Computed values

r2SCAN predicts that the H-F pair (H_i–F_O) in rock-salt magnesium oxide (charge 0, atom: O with 6 Mg at 2.03 to 2.16 Å, 2.3 Å from the defect) has an O Bader charge q (ground state) of -1.66 e and a Bader charge difference Δq of O (defective minus pristine crystal) of 0.01 e.
r2SCAN predicts that Ca on In's site in bixbyite In2O3 (Ia-3) (charge -1, on the In site with 6 O at 2.18 Å) has an average partial charge from Bader analysis of 6 oxygen atoms 2.3 Å away from the defect center of -1.31 e, an average partial charge from Bader analysis of 6 indium atoms 3.4 Å away from the defect center of 1.92 e and an average partial charge from Bader analysis of 3 indium atoms 3.8 Å away from the defect center of 1.92 e.
r2SCAN on r2SCAN+rVV10 geometries predicts that an O atom (bonded to Mo) of gaseous tetrachlorooxomolybdenum (MoOCl4) (isolated molecule) has a ground-state q_Bader(O) of -0.65 e and a Bader charge on core-ionised O, counting the hole's positive charge of -0.44 e.
r2SCAN gives Sn on Si's site next to interstitial Li in alpha-quartz SiO2 (P3221) (charge +1) an average partial charge from Bader analysis of 2 oxygen atoms 1.4 Å away from the defect center of -1.46 e, an average partial charge from Bader analysis of 2 silicon atoms 2.8 Å away from the defect center of 3.22 e, an average partial charge from Bader analysis of 2 oxygen atoms 2.9 Å away from the defect center of -1.40 e, an average partial charge from Bader analysis of 2 oxygen atoms 3.2 Å away from the defect center of -1.63 e, an average partial charge from Bader analysis of 2 oxygen atoms 3.6 Å away from the defect center of -1.62 e and an average partial charge from Bader analysis of 2 silicon atoms 3.8 Å away from the defect center of 3.22 e.